rev-vdW-DF2 gives SiOC(CH3)(CHC(CH3)(O)) adsorbed on Co(0001) (remark: some starts fell apart, so it may be short-lived) a d(C_ads–Co_surf), shortest of 2.06 Å, a d(O_ads–Co_surf), shortest of 2.01 Å, a d(Si_ads–Co_surf), shortest of 2.19 Å, a maximum C–C bond distance in the adsorbate of 1.51 Å, a largest C-O bond length inside the adsorbate of 1.38 Å and an oxygen–silicon bond length in the adsorbate of 1.69 Å.